Calculated properties

| Compound | Case | Theory | Remark | Result |
|---|---|---|---|---|
| F interstitial in low-density amorphous InGaZnO4 (4.75 g/cm³) | at a site where it rests at charge -1 as a fluoride ion, with F bonded to Zn at 2.02 Å, In at 2.17 Å, Fermi level at the conduction band minimum, against ½F2 | DD-PBE0 | a learned potential made the glass; not checked against measurements; one site in one model | formation energy (charge -1) -4.37 eV |
| NCCN adsorbed on the Ru(10-15) surface | - | optB88-vdW//rev-vdW-DF2 | the same calculation in rev-vdW-DF2 missed its lab check | formation energy (against NH3(g), CH4(g) and H2(g)) 3.50 eV |
| F_O in amorphous In-Ga-Zn-O (In:Ga:Zn = 4:2:3) | at an O site originally bonded to Zn at 1.92 Å, Zn at 1.99 Å, Zn at 2.00 Å, In at 2.17 Å, Fermi level at the conduction band minimum, against ½F2 and ½O2 | HSE06 | a learned potential made the glass; not checked against measurements; one site in one model | formation energy (charge +1) -1.02 eV |
| Mo(CH3)Cl adsorbed on the Mo(321) surface | - | r2SCAN+rVV10//rev-vdW-DF2 | the same calculation in rev-vdW-DF2 missed its lab check | formation energy (against Mo(s), CH4(g), HCl(g) and H2(g)) -1.99 eV |